Na<sub>3</sub>ScF<sub>6</sub> (P2<sub>1</sub>/c, no. 14), S dopant on a F site (S<sub>F</sub>), site 4e at 0.25 0.71 0.42, in the growth that favours it most / r2SCAN with HSE06 band edges (remark: further charges may be stable) / defect formation enthalpy with the Fermi energy at midgap 2.17 eV
C<sub>4</sub>H<sub>12</sub>CaO<sub>10</sub> (P-1, no. 2), O monovacancy (V<sub>O</sub>), site 2i at 0.3 0.14 0.4, in equilibrium with the phases into which the crystal would decompose / r2SCAN+rVV10 with HSE06 band edges / defect formation enthalpy with the Fermi energy at midgap 1.53 eV
BaAlF<sub>5</sub> (P2<sub>1</sub>/c, no. 14), F monovacancy (V<sub>F</sub>), site 4e at 0.43 0.62 0.45, in the growth that favours it most / r2SCAN with HSE06 band edges / defect formation enthalpy with the Fermi energy at midgap -0.84 eV
Al<sub>2</sub>CS (I-42d, no. 122), C antisite on the S site (C<sub>S</sub>), in the growth that favours it most / r2SCAN with HSE06 band edges (remark: further charges may be stable) / defect formation enthalpy with the Fermi energy at midgap 3.23 eV